Calculated properties

ordered Si2.5Ge0.5N4 in R-3m / DFT-PBE / highest zone-centre vibration of the computed cell 908.4 cm⁻¹ / energy of mixing from Ge3N4 and Si3N4 in the Fd-3m structure 38.42 meV/atom
ordered Hf0.75Zr0.25O2 in I-42m / MACE-MPA-0+D3(BJ) (machine-learned potential) / highest zone-centre vibration of the computed cell 702.7 cm⁻¹ / energy of mixing from ZrO2 and HfO2 in the P42/nmc structure 0.979 meV/atom
cadmium lead oxide (Cd2PbO4) in I4/mmm / SevenNet-l3i5 (machine-learned potential) / highest zone-centre vibration of the computed cell 636.6 cm⁻¹
ZrSiO4 in I-4m2 / DFT-PBEsol / highest zone-centre vibration of the computed cell 1118 cm⁻¹
InGaTeSe in Ima2 / PET-OMAD-S (machine-learned potential) / highest zone-centre vibration of the computed cell 245.3 cm⁻¹
CuAu-ordered Al0.5Ga0.5As / SCAN / highest zone-centre vibration of the computed cell 374.4 cm⁻¹ / energy of mixing from GaAs and AlAs in the F-43m structure 3.414 meV/atom
lithium silver barium fluoride (LiAgBa2F6) in Fm-3m / PW91 / highest zone-centre vibration of the computed cell 497.1 cm⁻¹
aluminum nitride (AlN), ultrathin sheet / DFT (LDA) / highest zone-centre vibration of the computed cell 893.0 cm⁻¹
lanthanum yttrium cobalt oxide (LaYCo2O6) in R32 / DFT-PBE / highest zone-centre vibration of the computed cell 605.7 cm⁻¹
ScAlN2 in P4/mmm / PET-OMAD-S (machine-learned potential) / highest zone-centre vibration of the computed cell 625.0 cm⁻¹ / energy of mixing from ScN and AlN in the Fm-3m structure 186.7 meV/atom
ordered AlAs0.5P0.5 in P-4m2 / DFT-PBEsol / highest zone-centre vibration of the computed cell 413.0 cm⁻¹ / energy of mixing from AlP and AlAs in the F-43m structure 6.491 meV/atom
ordered Mg0.5Cd0.5O in P-4m2 / PBE+D3(BJ) / highest zone-centre vibration of the computed cell 515.2 cm⁻¹ / energy of mixing from CdO and MgO in the F-43m structure 6.731 meV/atom
zirconium molybdenum titanium sulfide (ZrMoTi6S16) in Immm / PET-OMat-S (machine-learned potential) / highest zone-centre vibration of the computed cell 393.4 cm⁻¹ / energy of mixing from ZrTi3S8 and MoTi3S8 in the Cmmm structure 2.424 meV/atom
Si4Ge3C in P-43m / MACE-MPA-0 (machine-learned potential) / highest zone-centre vibration of the computed cell 436.7 cm⁻¹ / energy of mixing from SiGe and SiC in the F-43m structure 259.0 meV/atom
ordered In0.75Ga0.25Te in I422 / DFT-PBE / highest zone-centre vibration of the computed cell 178.1 cm⁻¹
zinc iodide (ZnI2) in P-3m1 / rev-vdW-DF2 / highest zone-centre vibration of the computed cell 159.6 cm⁻¹
calcite-type SrCO3 / DFT-PBEsol / highest zone-centre vibration of the computed cell 1426 cm⁻¹
Sn2Pb2P2BrCl in P2/m / DFT-PBEsol / highest zone-centre vibration of the computed cell 252.1 cm⁻¹ / energy of mixing from SnPbPBr and SnPbPCl in the P2/m structure -0.315 meV/atom
CsNaPdI2Br4 in I-4m2 / DFT (LDA) / highest zone-centre vibration of the computed cell 267.8 cm⁻¹
yttrium scandium aluminum nitride (YScAl2N4) in Pmm2 / DFT-PBE / highest zone-centre vibration of the computed cell 684.9 cm⁻¹ / hole mass (harmonic mean over directions) 0.422 m_e
Ga2HfZrP4F2 in Imm2 / PET-MAD-S 1.6+D3(BJ) (machine-learned potential) / highest zone-centre vibration of the computed cell 433.1 cm⁻¹
ordered Li2Se0.5S0.5 in P4/mmm / DFT-PBE / highest zone-centre vibration of the computed cell 485.8 cm⁻¹ / energy of mixing from Li2Se and Li2S in the Fm-3m structure 6.741 meV/atom
Mg2Cd2SSeTe2 in Pmm2 / DFT (LDA) (remark: doubtful) / highest zone-centre vibration of the computed cell 332.4 cm⁻¹
AlGaSeS, ultrathin sheet / PET-OMAD-S (machine-learned potential) / highest zone-centre vibration of the computed cell 426.4 cm⁻¹ / energy of mixing from Ga2SeS and Al2SeS as such sheets -32.09 meV/atom